First-principles data

crystal & space group & theory & result \\
\hline
monoclinic Fe$_{18}$O$_{25}$(OH)$_{4}$ & C2 & r2SCAN+U+rVV10 & computed min. direct gap 2.37 eV \\
rhombohedral Zn$_{2}$AuInO$_{4}$ & R-3m & r2SCAN & cell volume per atom 13.2 Å3/atom \\
wurtzite-derived Zn$_{2}$PN$_{3}$ & - & r2SCAN & net magnetic moment μ 0.00 μB/atom \\
tetragonal GdAlO$_{2}$ & P4/mmm & r2SCAN & ρ$_{calc}$ 7.16 g cm⁻³; formation energy with respect to competing phases 149 meV/atom; E$_{coh}$ 6.27 eV per atom; total density of states (TDOS) at E$_{F}$ 0.18 per eV per atom \\